harmonic transition-state theory on r2SCAN+rVV10//rev-vdW-DF2 gives the reaction CH3* → CH2* + H* on Si-terminated tetragonal WSi2(112) precovered with 4.8 CH3 per nm² (lateral cell area: 1.24 nm²) (remark: the same calculation in rev-vdW-DF2 missed its lab check on clean surfaces' barriers; the surface itself rearranges) a log₁₀ of the forward rate constant kf (s⁻¹) at 200 °C of 9.5, a log₁₀ of the forward rate constant kf (s⁻¹) at 300 °C of 10.0, a log₁₀ of the forward rate constant kf (s⁻¹) at 400 °C of 10.4 and a log10 of the reverse reaction rate per site in s⁻¹ at unit coverages and 300 °C of 4.8.

r2SCAN+rVV10 predicts that the reaction SiH3CH3(g) → SiH3* + CH3* (dissociative adsorption; SiH3 goes to the Sn atom and CH3 to the Ge atom) at the two atoms of one dimer (bare Ge and bare Sn) on otherwise H-covered Ge(001)-2×1 (2.56 nm² cell) (remark: not checked against measurements) has an E_ads of the unreacted molecule (negative = bound) of -0.51 eV and an energy change from the separated reactants to the product, at the best site located of -1.28 eV.

ωB97M-V//ωB97X-D3(BJ) predicts that the gas-phase protolysis Ni(CH2CHCH2)Cp + (CH3)2NNH2 → Ni(CH3N(CH3)NH)Cp + CH3CHCH2 has a κ_Eckart (highest TS, 100 °C) of 5.5, a κ_Eckart (highest TS, 200 °C) of 2.6, a κ_Eckart (highest TS, 300 °C) of 1.9 and a κ_Eckart (highest TS, 400 °C) of 1.6.

PBEsol on HSE06 geometries gives an yttrium dopant on an aluminum site next to a zirconium dopant on an aluminum site in α-Al₂O₃ (charge -1, spin 1, about C1 symmetry, nucleus: Zr with 6 O at 2.09 to 2.22 Å, part of the defect and with the most spin) a site spin magnetisation (Voronoi-cell integration) of 1.016 electrons.